La4As2O3S6 [Iba2], (010) surface, terminated by a half layer of O, with LaS beneath
functional: r2SCAN
outward relaxation of surface O atoms relative to the slab center: -0.28 Å

LaNb3O9 [P2_1/m], (10-2) surface, terminated by 2 O, with 2 O and LaO beneath
functional: r2SCAN
outward relaxation of surface O atoms relative to the slab center: -0.08 Å

NaCl-type mercury selenide, (110) surface, HgSe-terminated, with HgSe beneath
functional: r2SCAN
outward relaxation of surface Hg atoms relative to the slab center: -0.20 Å
outward relaxation of surface Se atoms relative to the slab center: 0.00 Å

B82-Zr2Al [P6_3/mmc], (0001) surface, terminated by a half layer of Zr, with ZrAl beneath
functional: r2SCAN
outward relaxation of surface Zr atoms relative to the slab center: -0.23 Å

La7GaBi2N2 [I4/mmm], (101) surface, terminated by a half layer of Ga, with La beneath
functional: r2SCAN+rVV10
outward relaxation of surface Ga atoms relative to the slab center: -0.53 Å

C7H9Cl4Hg2NO [P-1], (010) surface, terminated by H (out of CNH2), with H, C (out of 3 C), a half layer of C, H, H, CH, a half layer of C, 2 C (out of 3 C), H, CNH (out of CNH2) and O beneath
functional: r2SCAN+rVV10
outward relaxation of surface H atoms relative to the slab center: -0.19 Å

β-strontium disilicide, (001) surface, Si-terminated, with Sr beneath
functional: r2SCAN
outward relaxation of surface Si atoms relative to the slab center: -0.02 Å

Sr3GeN3 [R-3], (01-12) surface, Sr-terminated, with N beneath
functional: r2SCAN
outward relaxation of surface Sr atoms relative to the slab center: -0.04 Å

Y4In2O [P21/m], (10-1) surface, ending in O over Y
functional: r2SCAN
outward relaxation of surface O atoms relative to the slab center: -0.18 Å

C16H12MnN2O4 [P-1], (011) surface, NH-terminated, with H (out of CH), C, C, 2 C (out of C2H) and H beneath
functional: r2SCAN+rVV10
outward relaxation of surface N atoms relative to the slab center: -0.13 Å
outward relaxation of surface H atoms relative to the slab center: -0.05 Å

tetragonal copper cadmium germanium selenide, (101) surface, terminated by a half layer of Cd, with Se beneath
functional: r2SCAN
outward relaxation of surface Cd atoms relative to the slab center: -1.30 Å

C15 Laves phase BaPd2 [Fd-3m], (111) surface, terminated by a half layer of Pd, with Ba beneath
functional: r2SCAN
outward relaxation of surface Pd atoms relative to the slab center: -0.21 Å

La4Os6O19 [I23], (100) surface, ending in 2 O over O
functional: r2SCAN
outward relaxation of surface O atoms relative to the slab center: -0.05 Å

MgZnO2 [I-42d], (101) surface, ending in half a plane of O over Mg, O and Zn
functional: r2SCAN
outward relaxation of surface O atoms relative to the slab center: -0.21 Å

As2S3O12 [P21/c], (010) surface, ending in O (out of AsO3) over SO (out of SO4), O (out of SO3), AsO2 (out of AsO3), half a plane of As2O2, O (out of AsO3), SO, SO2 (out of SO3), 3 O (out of SO4), SO4, SO3, SO, AsO2 (out of AsO3) and As2O2
functional: r2SCAN+rVV10
outward relaxation of surface O atoms relative to the slab center: -0.09 Å

BaSc2Si3O10 [P21/m], (001) surface, ending in 2 O (out of BaO2) over Ba (out of BaO2) and Si2O2
functional: r2SCAN
outward relaxation of surface O atoms relative to the slab center: -0.10 Å

V3B2 [P4/mbm], (100) surface, ending in half a plane of V over B
functional: r2SCAN
outward relaxation of surface V atoms relative to the slab center: -0.09 Å

Ba3Rh(CN)3 [P63/m], (11-20) surface, ending in N (out of BaN) over Ba, CN, Ba (out of BaN) and BaCN
functional: r2SCAN
outward relaxation of surface N atoms relative to the slab center: 0.00 Å

ErRh2Si2 [I4/mmm], (103) surface, Rh-terminated, with Si beneath
functional: r2SCAN
outward relaxation of surface Rh atoms relative to the slab center: -0.21 Å

yttrium hexaboride (YB6) [Pm-3m], (110) surface, terminated by a half layer of YB2, with 2 B beneath
functional: r2SCAN
outward relaxation of surface Y atoms relative to the slab center: -0.41 Å
outward relaxation of surface B atoms relative to the slab center: -0.05 Å

CuSbSe [Pnma], (201) surface, ending in Cu over Sb
functional: r2SCAN
outward relaxation of surface Cu atoms relative to the slab center: -0.79 Å

beta-diniobium carbide, (0001) surface, terminated by a half layer of C, with 3 Nb beneath
functional: r2SCAN
outward relaxation of surface C atoms relative to the slab center: -0.32 Å

SrCoZn2Ga [P4/mmm], (100) surface, ending in half a plane of SrZn over CoZnGa
functional: r2SCAN
outward relaxation of surface Sr atoms relative to the slab center: -0.31 Å
outward relaxation of surface Zn atoms relative to the slab center: -0.10 Å

HoCuS2 [Pnma], (101) surface, ending in S over Cu
functional: r2SCAN
outward relaxation of surface S atoms relative to the slab center: 0.12 Å